crystal	system	functional	remark	EV − EF (undoped host with the same number of holes in jellium) [eV]
heavily doped SiGe (F-43m) with 3.12% substitution of Ge by Tl ([Tl] = 7.3×10²⁰ cm⁻³)	ordered alloy, periodic array of neutral dopants, at the undoped r2SCAN lattice, no spin-orbit coupling	TASK on r2SCAN geometries	not checked against measurements	0.329
2H-MoS2 (P63/mmc) with Ta on 12.5% of the Mo sites (2.3×10²¹ cm⁻³)	bulk layered crystal, periodic array of neutral dopants, at the undoped r2SCAN+rVV10 lattice, no spin-orbit coupling	TASK on r2SCAN+rVV10 geometries	not checked against measurements	0.735